DFT results

| Crystal | Case | Method | Length of the new In-Ge bond in the product [Å] | Length of the new Cl-Ge bond in the product [Å] |
|---|---|---|---|---|
| clean Ge(111)-(2×2) with adatoms | reaction InCl3(g) → InCl2* + Cl* (dissociative adsorption; InCl2 goes to the Ge rest atom and Cl to the Ge adatom) at an adatom and the nearest rest atom (bare Ge and bare Ge), 1.66 nm² cell | r2SCAN+rVV10 | 2.58 | 2.19 |